DFT results

Al(CH₃CH(CH₂)CH₃)3* → Al(CH₃CH(CH₂)CH₃)2* + CH₃CH(CH₂)CH₃* over NiAl(110), Al/Ni-terminated, at 1.8 preadsorbed PF₃ per nm², supercell area of 1.64 nm² by rev-vdW-DF2 (remark: this method missed its lab check on clean surfaces' barriers; the saddle has no imaginary mode on a rigid slab) -> energy of the transition state relative to the gas-phase reactant -1.24 eV
interstitial O at the Σ3 (112)[1-10] symmetric tilt grain boundary in diamond-cubic Si, most stable interstitial site, charge 0, one solute atom per 1.45 nm² by r2SCAN (remark: not checked against measurements) -> segregation energy from an interstitial site in bulk Si (negative if bound) -0.77 eV
layered hexagonal GaN co-doped with 8.33 cat% Ca and 8.33 cat% Hf, held flat, lattice-matched in plane to wurtzite (0001), biaxially strained by -2%, one SQS supercell (Ga₄₀Ca₄Hf₄N₄₈) by PBEsol (remark: not checked against measurements) -> lattice constant a 3.201 Å, lattice constant c 5.337 Å
the reaction CH2CHCH* → CH2CH* + CH* on N/Ti-terminated TiN(100) by RPBE//rev-vdW-DF2 -> activation barrier from the adsorbed reactant 1.85 eV